{"compound": "Fe₃PdPt₁₂", "space_group": "P4/mmm", "method": "r2SCAN", "mean Bader charge (Fe) [e]": 1.05, "mean Bader charge (Pd) [e]": 0.15, "mean Bader charge (Pt) [e]": -0.28}
{"compound": "TmNbO4", "space_group": "C2/c", "method": "r2SCAN", "mean Bader charge (Tm) [e]": 2.28, "mean Bader charge (Nb) [e]": 2.81, "mean Bader charge (O) [e]": -1.27}
{"compound": "YMg₂Cu₃", "space_group": "P6₃/mmc", "method": "r2SCAN", "mean Bader charge (Y) [e]": 1.60, "mean Bader charge (Mg) [e]": 1.47, "mean Bader charge (Cu) [e]": -1.51}
{"compound": "LaAu₆Al₃", "space_group": "P1", "method": "r2SCAN", "mean Bader charge (La) [e]": 1.73, "mean Bader charge (Au) [e]": -1.21, "mean Bader charge (Al) [e]": 1.85}
{"compound": "(C8H12N2)(C2H2O4)", "space_group": "P-1", "method": "r2SCAN+rVV10", "mean Bader charge (C) [e]": 0.56, "mean Bader charge (H) [e]": 0.14, "mean Bader charge (O) [e]": -1.23, "mean Bader charge (N) [e]": -1.32}
{"compound": "Tl₃BiSc₂Te₆", "space_group": "C2/m", "method": "r2SCAN+rVV10", "mean Bader charge (Tl) [e]": 0.48, "mean Bader charge (Bi) [e]": 0.85, "mean Bader charge (Sc) [e]": 1.70, "mean Bader charge (Te) [e]": -0.95}
{"compound": "BaBe₂(BO₃)₂", "space_group": "C2/c", "method": "r2SCAN", "mean Bader charge (Ba) [e]": 1.68, "mean Bader charge (Be) [e]": 1.76, "mean Bader charge (B) [e]": 2.42, "mean Bader charge (O) [e]": -1.67}
{"compound": "Mg₂Ir₂Ga", "space_group": "Immm", "method": "r2SCAN", "mean Bader charge (Mg) [e]": 1.61, "mean Bader charge (Ir) [e]": -1.81, "mean Bader charge (Ga) [e]": 0.39}
{"compound": "CsLiCeCl₆", "space_group": "P3̄1c", "method": "r2SCAN+rVV10", "mean Bader charge (Cs) [e]": 0.90, "mean Bader charge (Li) [e]": 0.92, "mean Bader charge (Ce) [e]": 2.22, "mean Bader charge (Cl) [e]": -0.67}
{"compound": "YAuSe₂", "space_group": "Pmn2₁", "method": "r2SCAN+rVV10", "mean Bader charge (Y) [e]": 2.00, "mean Bader charge (Au) [e]": -0.12, "mean Bader charge (Se) [e]": -0.94}
{"compound": "RhPt₂", "space_group": "Cmcm", "method": "r2SCAN", "mean Bader charge (Rh) [e]": 0.26, "mean Bader charge (Pt) [e]": -0.13}
{"compound": "SrAl₂Te₄", "space_group": "I4/m", "method": "r2SCAN+rVV10", "mean Bader charge (Sr) [e]": 1.57, "mean Bader charge (Al) [e]": 2.00, "mean Bader charge (Te) [e]": -1.39}
{"compound": "Na₂CoH₅", "space_group": "P4/mmm", "method": "r2SCAN", "mean Bader charge (Na) [e]": 0.86, "mean Bader charge (Co) [e]": 0.50, "mean Bader charge (H) [e]": -0.44}
{"compound": "RaCO₃", "space_group": "Pnma", "method": "r2SCAN", "mean Bader charge (Ra) [e]": 1.72, "mean Bader charge (C) [e]": 2.32, "mean Bader charge (O) [e]": -1.35}
{"compound": "C₁₅H₁₂ClN₃O₄", "space_group": "Cc", "method": "r2SCAN+rVV10", "mean Bader charge (C) [e]": 0.23, "mean Bader charge (H) [e]": 0.12, "mean Bader charge (O) [e]": -0.85, "mean Bader charge (N) [e]": -0.42, "mean Bader charge (Cl) [e]": -0.22}
{"compound": "ZrPd12Cu6", "space_group": "R-3", "method": "r2SCAN", "mean Bader charge (Zr) [e]": 1.83, "mean Bader charge (Pd) [e]": -0.28, "mean Bader charge (Cu) [e]": 0.25}